crystal; space group; case; functional; calculated band gap [eV]
tetragonal Ag5Al4; I4/mmm; (1 0 0) surface plane, 8.7 Å thick; HSE; 0.0
trigonal Zr3Ta2AlC2; P3m1; (11-20) surface plane, 7.9 Å thick; HISS; 0.0
tetragonal Ti4CoCu3; I4mm; (1 0 0) surface plane, 4.3 Å thick; HSE; 0.0
tetragonal HfZrPd2Ge4; P4mm; -; vdW-DF; 0.0
monoclinic Ca4IrRh2PtSi4; Pm; -; TPSS; 0.0
tetragonal HfTaSi; P4/nmm; (1 0 0) surface plane, 5.7 Å thick; HISS; 0.0
cubic MnNiSn; F-43m; (1 1 0) surface plane, 6.1 Å thick; PBEsol+DMFT; 0.0
RbLi2F3; I4/mmm; (100) surface, 7.7 Å film; HSE; 7.5